Calculated properties

[r²SCAN+rVV10] CuRe3Te4Br2 (#2): calculated electronic band gap = 0.75 eV
[r2SCAN] LaMg2Ni7B2 (lanthanum magnesium nickel boride) (#166): volume = 12.6 A^3/atom
[r²SCAN+rVV10] K3Pb2Cl8 (potassium lead chloride) (#2): volume = 36.5 A^3/atom
[r²SCAN+U] NiCoF6 (P21/c): highest magnetic moment on any atom = 3.09 μ_B, volume magnetization μ0M = 0.00 T
[r2SCAN] EuLuCuS3 (europium lutetium copper sulfide) (#63): enthalpy of formation = -1.90 eV atom⁻¹
[PBE] TiOs2Si2 (titanium osmium silicide) (#139): mass density = 10.37 g/cc, decomposition energy (negative if stable) = 282 meV/atom, cohesive energy (E_coh) = 6.58 eV atom⁻¹, N(EF) = 0.58 per eV per atom
[PBE] HfV2 intermetallic (#166): net magnetization = 0.00 μ_B/atom
[r²SCAN+U] CoSO4·H2O (C2/c): mass density = 3.24 g/cc, decomposition energy (negative if stable) = -24 meV/atom [observed: density 3.08 g/cm³]
[r2SCAN] Hf2Mo3Re intermetallic (#194): net magnetization = 0.00 μ_B/atom
[r²SCAN+U] Li4Co3CrO8 (R-3m): mass density = 4.90 g/cc, decomposition energy (negative if stable) = 5 meV/atom
[PBE0] SrAuF (strontium gold fluoride) (#129): calculated minimum direct energy gap = 1.44 eV, mass density = 7.94 g/cc, decomposition energy (negative if stable) = 103 meV/atom
[PBE] Eu2O2I (#139): net magnetization = 2.60 μ_B/atom
[HSE06] ZrTaN3 (zirconium tantalum nitride) (#63): calculated electronic band gap = 0.00 eV
[HSE06] Bi2PdO4 (bismuth palladium oxide) (#99): calculated electronic band gap = 1.47 eV
[r2SCAN] half-Heusler ScPtSb: modulus of rigidity (G) = 60 GPa, Young's modulus E = 156 GPa
[r²SCAN+U fit to orders] Ni3MnO4 (nickel manganese oxide) (#221): magnon bandwidth W from a fit to the energies of magnetic configurations = 111 meV, Curie–Weiss temperature ΘCW from exchange parameters fitted to magnetic orderings = -237 K, molecular-field Néel point (fit to ordered spin states) = 406 K